Simulation summary

According to BEEF-vdW on rescaled rev-vdW-DF2 geometries, Si/Ti-terminated TiSi(210) with one Ti atom 5.1 Å below the surface replaced by Sc (axes b < c < a) (remark: the same calculation in rev-vdW-DF2 missed its lab check on pure metals) has a Sc-for-Ti substitution energy vs. solid scandium and titanium of 0.24 eV.